{"compound": "SbS", "space_group": "Pbcn", "method": "r²SCAN+D4", "formation energy [eV atom⁻¹]": -0.25}
{"compound": "MgCdZn2Se4", "space_group": "I-42m", "system": "(102) surface", "method": "r²SCAN+rVV10", "ionization potential (IP) [eV]": 6.09}
{"compound": "AgCd2AlSe4(101)", "space_group": "No. 121", "method": "band alignment (HSE06, as a correction to r²SCAN+rVV10)", "HSE06 limiting barrier height for carriers from GaAs [eV]": -0.58, "hole barrier height Φh from GaAs (HSE06, most stable facet) [eV]": 0.99, "electron injection barrier from GaAs at the most stable face (HSE06) [eV]": -0.58}
{"compound": "DyCoCd", "space_group": "No. 63", "method": "r2SCAN", "remark": "4f moments left out", "largest atom-resolved magnetic moment [μB]": 1.46, "volume magnetization μ0M [T]": 0.00, "magnitude of the spin polarisation P at the Fermi energy [%]": 0.00, "FM stabilisation energy against the most favourable competing order [meV per magnetic atom]": -43}
{"compound": "Sn3O4", "space_group": "No. 14", "system": "arsenic atom occupying a tin lattice site", "method": "the study of a defect (r²SCAN+rVV10, against HSE06's band edges)", "defect formation energy at mid-gap under the most favorable growth conditions [eV]": 1.24}
{"compound": "A15 Mo3Si(110)", "method": "PBEsol", "work function [eV]": 4.64}
{"compound": "MnCuGa", "space_group": "No. 74", "method": "r2SCAN", "formation energy [eV atom⁻¹]": -0.16}
{"compound": "K8Ag8Bi7GaCl40", "space_group": "No. 2", "system": "nonmagnetic calculation", "method": "HSEsol", "formation energy [eV atom⁻¹]": -1.22}